First-principles data

transition-state theory on HSE06-D3(BJ)//r²SCAN+rVV10 run on amorphous HfO2 surface with an OH density of 6.7 nm⁻², methoxo(methyl)bis(methylcyclopentadienyl)hafnium adsorbed on a full inhibitor layer of butanethiol (bound by BuSH + OH* → C4H9S* + H2O; 3.3 per nm²), 10 Pa gas pressure, 1.19 nm² cell (remark: not checked against measurements; one patch of a glass that a learned potential made; with estimated vibrations) finished: log10 of the equilibrium fractional coverage by the intact molecule, ignoring reactions (250 °C) = -5.3
transition-state theory on r²SCAN+rVV10 run on hydroxylated monoclinic ZrO2(-111), with 4.5 bridging OH per nm², H2 adsorbed on a full inhibitor layer of butanal (bound by butanal + H* → C4H9O*; 3.0 per nm²), 1.33 nm² cell, gas at 10 Pa (remark: this method missed its lab check on layers' densities and losses; the reference surface relaxed to a lower form) finished: log10 of the equilibrium fractional coverage by the intact molecule, ignoring reactions (250 °C) = -8.2
transition-state theory on optB88-vdW//r²SCAN+rVV10 run on bare W(110), bis(acetylacetonato)dioxomolybdenum adsorbed, 1.48 nm² cell, gas at 10 Pa (remark: not checked against measurements; the adsorbed molecule has a nearly broken bond) finished: log10 of the equilibrium fractional coverage by the intact molecule, ignoring reactions (250 °C) = 0.0
transition-state theory on optB88-vdW//r²SCAN+rVV10 run on NH/TiN(111) (1 ML, adsorbed at the next-layer N sites), MoO2Cl2 adsorbed, 10 Pa gas pressure, 0.93 nm² cell (remark: not checked against measurements; crowded by its periodic images; the adsorbed molecule is an ion) finished: log10 of the equilibrium fractional coverage by the intact molecule, ignoring reactions (250 °C) = -2.5
transition-state theory on rev-vdW-DF2//r²SCAN+rVV10 run on amorphous Al2O3 with 7.2 OH per nm², MoO2Cl2 adsorbed on a full inhibitor layer of chlorotrimethylsilane (bound by SiMe3Cl + H* → SiC3H9* + HCl; 2.7 per nm²), less one molecule per cell,, 1.11 nm² cell, gas at 10 Pa (remark: not checked against measurements; one patch of a glass that a learned potential made; the slab has a lower form; with estimated vibrations) finished: log10 of the equilibrium fractional coverage by the intact molecule, ignoring reactions (400 °C) = -6.9
transition-state theory on r²SCAN+rVV10 run on disordered RuO2 layer on Ru(0001), with 3.8 OH per nm² (a model of ruthenium's native oxide), HfCl4 adsorbed on a full inhibitor layer of acetylacetone (enol) (bound by Hacac + OH* → C5H7O2* + H2O; 2.5 per nm²), 1.57 nm² cell, gas at 10 Pa (remark: not checked against measurements; one patch of a glass that a learned potential made; with estimated vibrations) finished: log10 of the equilibrium fractional coverage by the intact molecule, ignoring reactions (250 °C) = 0.0
transition-state theory on HSE06-D3(BJ)//r²SCAN+rVV10 run on non-crystalline Si3N4 with 4.3 surface NH2 and 4.3 surface NH per square nanometer, TiBr4 adsorbed, 10 Pa gas pressure, 1.16 nm² cell (remark: not checked against measurements; includes a surface proton's move; one patch of a glass that a learned potential made; the slab has a lower form) finished: log10 of the equilibrium fractional coverage by the intact molecule, ignoring reactions (250 °C) = 0.0
transition-state theory on ωB97M-V//r²SCAN+rVV10 run on amorphous SiO2 surface with an OH density of 4.1 nm⁻², Mo(C6H6)2 adsorbed on a full inhibitor layer of bis(dimethylamino)dimethylsilane (bound by SiMe2(NMe2)2 + H* → SiC4H12N* + C2H7N; 2.1 per nm²), 10 Pa gas pressure, 1.45 nm² cell (remark: not checked against measurements; a structure isn't fully relaxed; one patch of a glass that a learned potential made; the slab has a lower form; with estimated vibrations) finished: log10 of the equilibrium fractional coverage by the intact molecule, ignoring reactions (250 °C) = -5.4
transition-state theory on r²SCAN+rVV10 run on clean (0001) surface of ruthenium, tetrakis(dimethylamido)hafnium adsorbed on a full inhibitor layer of methanesulfonic acid (bound by MeSO3H → CH3SO3* + ½ H2; 5.7 per nm²), 10 Pa gas pressure, 1.57 nm² cell (remark: not checked against measurements; with estimated vibrations) finished: log10 of the equilibrium fractional coverage by the intact molecule, ignoring reactions (250 °C) = -9.3
transition-state theory on optB88-vdW//r²SCAN+rVV10 run on clean (110) surface of molybdenum, MoO2Cl2 adsorbed on a full inhibitor layer of benzenethiol (bound by PhSH → C6H5* + S* + ½ H2; 2.0 per nm²), 10 Pa gas pressure, 1.54 nm² cell (remark: not checked against measurements; with estimated vibrations) finished: log10 of the equilibrium fractional coverage by the intact molecule, ignoring reactions (400 °C) = -0.5
transition-state theory on rev-vdW-DF2//r²SCAN+rVV10 run on NH2/NH3-terminated AlN(0001), with NH2 on 3/4 and NH3 on 1/4 of the topmost Al atoms, ethanol adsorbed, 10 Pa gas pressure, 1.00 nm² cell (remark: not checked against measurements; the polar slab has an unscreened field) finished: log10 of the equilibrium fractional coverage by the intact molecule, ignoring reactions (250 °C) = -8.7
transition-state theory on optB88-vdW//r²SCAN+rVV10 run on clean (0001) surface of cobalt, bis(cyclopentadienyl)cobalt adsorbed on a full inhibitor layer of aniline (bound by aniline → C6H6N* + ½ H2; 2.0 per nm²), less one molecule per cell,, 10 Pa gas pressure, 1.47 nm² cell (remark: not checked against measurements; with estimated vibrations) finished: log10 of the equilibrium fractional coverage by the intact molecule, ignoring reactions (250 °C) = -2.0
transition-state theory on optB88-vdW//r²SCAN+rVV10 run on model native oxide of Cu: Cu2O(100), bridging OH coverage 5.6 per nm², MoCl5 adsorbed on a full inhibitor layer of (dimethylamino)trimethylsilane (bound by SiMe3(NMe2) + H* → SiC3H9* + C2H7N; 2.8 per nm²), 10 Pa gas pressure, 1.43 nm² cell (remark: not checked against measurements; its electronic state is in doubt; the adsorbed precursor is ionized, so this holds only at about one per cell; with estimated vibrations) finished: log10 of the equilibrium fractional coverage by the intact molecule, ignoring reactions (400 °C) = -6.0
transition-state theory on optB88-vdW//r²SCAN+rVV10 run on NiAl(110) (clean surface), H2 adsorbed, 10 Pa gas pressure, 0.92 nm² cell (remark: not checked against measurements) finished: log10 of the equilibrium fractional coverage by the intact molecule, ignoring reactions (250 °C) = -11.6
transition-state theory on r²SCAN+rVV10 run on clean C54-TiSi2(001) surface, HfCl4 adsorbed on a full inhibitor layer of aniline (bound by aniline → C6H6N* + H*; 4.5 per nm²), less one molecule per cell,, 10 Pa gas pressure, 1.57 nm² cell (remark: not checked against measurements; the slab has a lower form; with estimated vibrations) finished: log10 of the equilibrium fractional coverage by the intact molecule, ignoring reactions (250 °C) = -7.3
transition-state theory on HSE06-D3(BJ)//r²SCAN+rVV10 run on amorphous Ta2O5 surface with an OH density of 4.7 nm⁻², tetrakis(dimethylamido)hafnium adsorbed on a full inhibitor layer of butanethiol (bound by BuSH + OH* → C4H9S* + H2O; 3.1 per nm²), less one molecule per cell,, 10 Pa gas pressure, 1.27 nm² cell (remark: not checked against measurements; one patch of a glass that a learned potential made; the slab has a lower form; with estimated vibrations) finished: log10 of the equilibrium fractional coverage by the intact molecule, ignoring reactions (250 °C) = -6.5
transition-state theory on r²SCAN+rVV10 run on clean (111) surface of copper, tetrakis(dimethylamido)hafnium adsorbed on a full inhibitor layer of pyrrole (bound by pyrrole → C4H4N* + ½ H2; 4.0 per nm²), 10 Pa gas pressure, 1.48 nm² cell (remark: not checked against measurements; with estimated vibrations) finished: log10 of the equilibrium fractional coverage by the intact molecule, ignoring reactions (250 °C) = -8.1
transition-state theory on r²SCAN+rVV10 run on OH-terminated a-WO3 (4.1 OH/nm²) as a model for tungsten native oxide, HfCl4 adsorbed, 10 Pa gas pressure, 1.46 nm² cell (remark: not checked against measurements; one patch of a glass that a learned potential made) finished: log10 of the equilibrium fractional coverage by the intact molecule, ignoring reactions (250 °C) = -1.7
transition-state theory on optB88-vdW//r²SCAN+rVV10 run on Ge(100)-2×1:H, with a single H on every dimer atom, Ge2H6 adsorbed, 10 Pa gas pressure, 1.28 nm² cell (remark: not checked against measurements) finished: log10 of the equilibrium fractional coverage by the intact molecule, ignoring reactions (250 °C) = -8.1
transition-state theory on optB88-vdW//r²SCAN+rVV10 run on bare NiSi(010), in the setting Pnma, whose b is the shortest axis, MoCl5 adsorbed on a full inhibitor layer of aniline (bound by aniline → C6H6N* + H*; 2.7 per nm²), 1.13 nm² cell, gas at 10 Pa (remark: not checked against measurements; the slab has a lower form; with estimated vibrations) finished: log10 of the equilibrium fractional coverage by the intact molecule, ignoring reactions (400 °C) = 0.0
transition-state theory on rev-vdW-DF2//r²SCAN+rVV10 run on a-Si2N2O (NH2: 1.7 nm⁻², OH: 3.4 nm⁻², NH: 3.4 nm⁻²), HfCl4 adsorbed on a full inhibitor layer of (dimethylamino)trimethylsilane (bound by SiMe3(NMe2) + H* → SiC3H9* + C2H7N; 2.5 per nm²), less one molecule per cell,, 10 Pa gas pressure, 1.18 nm² cell (remark: not checked against measurements; one patch of a glass that a learned potential made; the slab has a lower form; with estimated vibrations) finished: log10 of the equilibrium fractional coverage by the intact molecule, ignoring reactions (250 °C) = -6.8